SnLa6Ge in P4/mmm, no. 123; DFT (r2SCAN); resistivity times mean free path along worst axis: 12.3 ×10⁻¹⁶ Ω m²; spin polarisation of current: 1 %
La3Zn2Ga in P4/mmm; DFT (r2SCAN); resistivity times mean free path along worst axis: 16.8 ×10⁻¹⁶ Ω m²; spin polarisation of current: -6 %
BaY3(BO3)4 in R32; DFT (r2SCAN); resistivity times mean free path along worst axis: 99.9 ×10⁻¹⁶ Ω m²; spin polarisation of current: -100 %
Zn2NiY in Cmcm, no. 63; DFT (r2SCAN); resistivity times mean free path along worst axis: 21.7 ×10⁻¹⁶ Ω m²
Ga2Ni3La in P6/mmm, no. 191; DFT (r2SCAN); resistivity times mean free path along worst axis: 17.9 ×10⁻¹⁶ Ω m²
Ca2FeRhSn4 in Amm2; DFT (r2SCAN); resistivity times mean free path along worst axis: 31.0 ×10⁻¹⁶ Ω m²; spin polarisation of current: 41 %
Pt4Si in I4/m, no. 87; DFT (r2SCAN); resistivity times mean free path along worst axis: 12.7 ×10⁻¹⁶ Ω m²
Zn17Y2 in R-3m, no. 166; DFT (r2SCAN); resistivity times mean free path along worst axis: 20.6 ×10⁻¹⁶ Ω m²
Zn6Au6Ag in P6/mmm, no. 191; DFT (r2SCAN); resistivity times mean free path along worst axis: 12.3 ×10⁻¹⁶ Ω m²
Co8Si in I4/mmm; DFT (r2SCAN); resistivity times mean free path along worst axis: 12.4 ×10⁻¹⁶ Ω m²; spin polarisation of current: 70 %
Al8Cu4Pr in I4/mmm, no. 139; DFT (r2SCAN); resistivity times mean free path along worst axis: 19.2 ×10⁻¹⁶ Ω m²
Mo3Hf2B4 in Pnma, no. 62; DFT (r2SCAN); resistivity times mean free path along worst axis: 46.2 ×10⁻¹⁶ Ω m²